Computed values

At the HSE06 on r²SCAN geometries level, an O atom (bonded to 3 Ga at 1.86 to 2.16 Å) in amorphous Ga2O3 (a-Ga2O3) (defect-free, quenched sample 4) (remark: such values missed their lab check; a learned potential made the glass) shows a quadrupole coupling C_Q of ¹⁷O of 3.54 MHz.

According to r²SCAN, an O atom (bonded to 1 In and 2 Ga; 3.32 Å from the defect) (the lower in coupling of 2 such) at an O vacancy (charge +2; the missing O was bonded to 2 In and 1 Ga; nearest metals In at 2.1 Å, In at 2.7 Å, Ga at 3.0 Å, Ga at 3.1 Å and Ga at 3.2 Å) in non-crystalline In-Ga oxide of metal composition In:Ga = 1:1 (remark: such values missed their lab check; a learned potential made the glass; includes a lasting rearrangement of the glass) has a quadrupole coupling C_Q of ¹⁷O of 3.09 MHz and a field-gradient asymmetry η of 0.76.

According to r²SCAN, an O atom (bonded to 2 In, 1 Ga and 1 Zn at 1.87 to 2.30 Å) in a-InGaZnO4 obtained at a quenching rate of 270 K ps⁻¹ (defect-free, quenched sample 4) (remark: such values missed their lab check; a learned potential made the glass; the sign means little, as η is near 1) has a quadrupole coupling C_Q of ¹⁷O of -1.07 MHz and a field-gradient asymmetry η of 0.97.

According to HSE06 on r²SCAN geometries, an O atom (bonded to 3 In at 2.07 to 2.16 Å) in non-crystalline In–Ga–Zn oxide with [In]:[Ga]:[Zn] = 5:1:3 (defect-free, quenched sample 2) (remark: such values missed their lab check; a learned potential made the glass) has a quadrupole coupling C_Q of ¹⁷O of 4.39 MHz.

According to r²SCAN, an O atom (bonded to 2 In and 1 Zn; 2.67 Å from the defect) at an O vacancy holding one H (charge -1; as H on metal; the missing O was bonded to 4 In; nearest metals In at 1.9 Å, In at 2.0 Å, In at 2.3 Å, In at 2.3 Å and Ga at 3.5 Å) in amorphous In-Ga-Zn oxide (In:Ga:Zn = 3:1:2) (remark: such values missed their lab check; a learned potential made the glass; metals trap two of the electrons, and in HSE06 such forms are almost never as stable as charge +1) has a quadrupole coupling C_Q of ¹⁷O of 5.58 MHz and a field-gradient asymmetry η of 0.32.

According to LAK on r²SCAN geometries, an O atom (bonded to 2 In, 1 Ga and 1 Zn; to 1 In, 1 Ga and 1 Zn without the defect; 3.11 Å from the defect) at interstitial H (charge -1; as a hydroxyl; nearest metals Zn at 2.3 Å, Ga at 2.4 Å, Zn at 2.9 Å, In at 2.9 Å and Ga at 3.0 Å) in non-crystalline In–Ga–Zn oxide with [In]:[Ga]:[Zn] = 1:2:1 (remark: such values missed their lab check; a learned potential made the glass; metals trap two of the electrons, and in HSE06 such forms are almost never as stable as charge +1; includes a lasting rearrangement of the glass) has a quadrupole coupling C_Q of ¹⁷O of 3.59 MHz.

According to r²SCAN, an O atom (bonded to 1 In, 1 Ga and 2 Zn; 3.61 Å from the defect) at interstitial H (charge +1; as a hydroxyl; nearest metals Zn at 2.3 Å, Zn at 2.3 Å, In at 2.6 Å, Ga at 2.8 Å and In at 3.0 Å) in non-crystalline In–Ga–Zn oxide with [In]:[Ga]:[Zn] = 2:1:1 (remark: such values missed their lab check; a learned potential made the glass) has a quadrupole coupling C_Q of ¹⁷O of -1.48 MHz and a field-gradient asymmetry η of 0.69.

According to LAK on r²SCAN geometries, an O atom (bonded to 2 In and 2 Zn; to 1 In and 2 Zn without the defect; 3.07 Å from the defect) at interstitial H (charge -1; as H on metal; nearest metals Zn at 1.6 Å, Zn at 1.7 Å, In at 2.9 Å, In at 3.1 Å and Zn at 3.3 Å) in amorphous In-Ga-Zn oxide (In:Ga:Zn = 2:1:3) (remark: such values missed their lab check; a learned potential made the glass; usually not the lowest form at this charge) has a quadrupole coupling C_Q of ¹⁷O of -2.54 MHz.

At the r²SCAN level, an O atom (bonded to 2 In and 2 Zn; 3.46 Å from the defect) at interstitial H (charge +1; as a hydroxyl; nearest metals Zn at 2.6 Å, Ga at 2.7 Å, Zn at 2.8 Å, Zn at 2.8 Å and In at 2.9 Å) in amorphous In-Ga-Zn oxide (In:Ga:Zn = 5:1:6) (remark: such values missed their lab check; a learned potential made the glass; the sign means little, as η is near 1) shows a quadrupole coupling C_Q of ¹⁷O of -1.59 MHz and a field-gradient asymmetry η of 0.94.

At the HSE06 on r²SCAN geometries level, an O atom (bonded to 1 In and 3 Zn; 4.00 Å from the defect) at interstitial H (charge -1; as a hydroxyl; nearest metals Zn at 2.6 Å, In at 2.6 Å, In at 2.7 Å, Ga at 3.0 Å and Ga at 3.1 Å) in non-crystalline In–Ga–Zn oxide with [In]:[Ga]:[Zn] = 1:3:2 (remark: such values missed their lab check; a learned potential made the glass; metals trap two of the electrons, and in HSE06 such forms are almost never as stable as charge +1; the sign means little, as η is near 1) shows a quadrupole coupling C_Q of ¹⁷O of -2.44 MHz.

According to LAK on r²SCAN geometries, an O atom (bonded to 1 Ga and 3 Zn; 2.48 Å from the defect) at an O vacancy (charge +2; the missing O was bonded to 1 Ga and 3 Zn; nearest metals Ga at 2.1 Å, Zn at 2.2 Å, Zn at 2.3 Å, Zn at 2.7 Å and Zn at 3.2 Å) in non-crystalline In–Ga–Zn oxide with [In]:[Ga]:[Zn] = 2:1:2 (remark: such values missed their lab check; a learned potential made the glass; includes a lasting rearrangement of the glass) has a quadrupole coupling C_Q of ¹⁷O of -2.55 MHz.

According to HSE06 on r²SCAN geometries, an O atom (bonded to 3 In and 1 Zn; 3.67 Å from the defect) at an O vacancy (charge +2; the missing O was bonded to 1 In, 1 Ga and 1 Zn; nearest metals Zn at 2.0 Å, Ga at 2.5 Å, In at 2.5 Å, Zn at 3.2 Å and Ga at 3.6 Å) in amorphous In-Ga-Zn oxide (In:Ga:Zn = 4:2:3) (remark: such values missed their lab check; a learned potential made the glass) has a quadrupole coupling C_Q of ¹⁷O of 1.21 MHz.